Calculated properties

Compound; Case; Method; Ionization potential (IP) [eV]
In5GaTeSe5; neutral Te-on-Se antisite (site 2 of 5) in a sheet, 36-atom cell; LDA; 5.87